Calculated properties

When HgMoTa2 (space group Fm-3m, No. 225) (at 4 GPa) is calculated with r2SCAN meta-GGA (remark: doubtful), the DOS at EF is 0.163 states/eV per atom and the ⟨vF⟩ is 2.358 10⁵ m/s. We ran AM05 on CoRh (space group P-6m2, No. 187) and found that its DOS at EF is 1.247 states/eV per atom, its ⟨vF⟩ is 3.356 10⁵ m/s, its near-EF spin polarization is 0.33 % and its largest local spin magnetic moment μ_spin is 1.843 μB. When RuV2TaCN3 (space group P3m1, No. 156) is calculated with r2SCAN+rVV10, the DOS at EF is 0.538 states/eV per atom. When VMn (space group Pm-3m) is calculated with DFT (PBE), the DOS at EF is 0.291 states/eV per atom and the ⟨vF⟩ is 5.701 10⁵ m/s.